DFT results

- orthorhombic Na2PbO2 in Pbcn, orthorhombic: r2SCAN meta-GGA elastic constant C11 45.2 GPa, elastic constant C12 12.0 GPa, elastic constant C13 11.7 GPa, elastic constant C22 82.5 GPa, elastic constant C23 31.6 GPa, elastic constant C33 84.4 GPa